First-principles data

| compound | space group | case | method | result |
|---|---|---|---|---|
| Ni2CoSi6 | #164 | spin-orbit: if heavy | r2SCAN meta-GGA | ρph(300 K) along the best-conducting direction (r2SCAN, SOC-corrected where applicable) 6.15 μΩ·cm; resistivity anisotropy ρ_max/ρ_min (r2SCAN, with any spin-orbit correction) 1.16; ρph(77 K) from Ziman's formula (r2SCAN, with any SOC correction) 0.54 μΩ·cm; phonon-limited TCR at 300 K (r2SCAN, including any SOC correction) 0.427 % per K; Drude relaxation time at 300 K (r2SCAN, with any spin-orbit correction) 29.1 fs; ωp (r2SCAN + SOC correction, if any) 5.11 eV |
| ZnLaSi | #187 | spin-orbit: if heavy | r2SCAN meta-GGA | ρph(300 K) along the best-conducting direction (r2SCAN, SOC-corrected where applicable) 51.26 μΩ·cm; resistivity anisotropy ρ_max/ρ_min (r2SCAN, with any spin-orbit correction) 2.13; ρph(77 K) from Ziman's formula (r2SCAN, with any SOC correction) 11.73 μΩ·cm; phonon-limited TCR at 300 K (r2SCAN, including any SOC correction) 0.353 % per K; Drude relaxation time at 300 K (r2SCAN, with any spin-orbit correction) 6.7 fs; ωp (r2SCAN + SOC correction, if any) 3.43 eV |
| Al4NiTi2Si | #47 | spin-orbit: if heavy | r2SCAN meta-GGA | ρph(300 K) along the best-conducting direction (r2SCAN, SOC-corrected where applicable) 11.88 μΩ·cm; resistivity anisotropy ρ_max/ρ_min (r2SCAN, with any spin-orbit correction) 2.24; ρph(77 K) from Ziman's formula (r2SCAN, with any SOC correction) 1.87 μΩ·cm; phonon-limited TCR at 300 K (r2SCAN, including any SOC correction) 0.396 % per K; Drude relaxation time at 300 K (r2SCAN, with any spin-orbit correction) 17.2 fs; ωp (r2SCAN + SOC correction, if any) 4.00 eV |
| Sc3AlB4N2 | R-3m | spin-orbit: if heavy | r2SCAN meta-GGA | ρph(300 K) along the best-conducting direction (r2SCAN, SOC-corrected where applicable) 19.99 μΩ·cm; resistivity anisotropy ρ_max/ρ_min (r2SCAN, with any spin-orbit correction) 2.47; ρph(77 K) from Ziman's formula (r2SCAN, with any SOC correction) 0.86 μΩ·cm; temperature coefficient of the phonon-limited resistivity at 300 K 0.521 % per K; Drude relaxation time at 300 K (r2SCAN, with any spin-orbit correction) 16.6 fs; ωp (r2SCAN + SOC correction, if any) 3.44 eV |
| Zn4Au3Rb3 | #164 | spin-orbit: if heavy | the Boltzmann equation for a metal (on r2SCAN's electron-phonon coupling, with PBEsol's spin-orbit correction) | ρph(300 K) along the best-conducting direction (r2SCAN, SOC-corrected where applicable) 16.16 μΩ·cm; resistivity anisotropy ρ_max/ρ_min (r2SCAN, with any spin-orbit correction) 98.85; Drude relaxation time at 300 K (r2SCAN, with any spin-orbit correction) 10.6 fs; electrical resistivity of a square nanowire 8 nm wide at 300 K (r2SCAN, with any SOC correction) 27.3 μΩ·cm |
| Be4Zr3Se | #187 | spin-orbit: if heavy | r2SCAN meta-GGA | ρph(300 K) along the best-conducting direction (r2SCAN, SOC-corrected where applicable) 27.05 μΩ·cm; resistivity anisotropy ρ_max/ρ_min (r2SCAN, with any spin-orbit correction) 5.26; resistivity due to phonon scattering at 77 K, calculated with Ziman's formula 3.74 μΩ·cm; phonon-limited TCR at 300 K (r2SCAN, including any SOC correction) 0.433 % per K; Drude relaxation time at 300 K (r2SCAN, with any spin-orbit correction) 18.1 fs; ωp (r2SCAN + SOC correction, if any) 2.70 eV |
| MgBeBN | P-3m1 | spin-orbit: if heavy | r2SCAN meta-GGA | ρph(300 K) along the best-conducting direction (r2SCAN, SOC-corrected where applicable) 31.68 μΩ·cm; resistivity anisotropy ρ_max/ρ_min (r2SCAN, with any spin-orbit correction) 10.06; ρph(77 K) from Ziman's formula (r2SCAN, with any SOC correction) 0.80 μΩ·cm; temperature coefficient of the phonon-limited resistivity at 300 K 0.649 % per K; Drude relaxation time at 300 K (r2SCAN, with any spin-orbit correction) 13.9 fs; ωp (r2SCAN + SOC correction, if any) 2.79 eV |
| GaZr4N3 | P63/mmc | - | r2SCAN meta-GGA | ρph(300 K) along the best-conducting direction (r2SCAN, SOC-corrected where applicable) 47.73 μΩ·cm |